{"compound": "amorphous SiO2 with 4.1 Si-CH3 per nm²", "system": "recoil ejection of CH3 from the surface, 1.45 nm² cell, 0 K, initial velocity along the outward normal given to the whole CH3 unit, which is anchored by 1 C-Si bond and whose C sits 0.82 Å below the top atom", "method": "r2SCAN molecular dynamics", "remark": "not checked against measurements; a learned potential made the glass", "estimated residual outward kinetic energy of CH3 after escape, for a recoil energy of 4.993 eV [eV]": 0.19, "estimated residual outward kinetic energy of CH3 after escape, for a recoil energy of 6.502 eV [eV]": 1.81}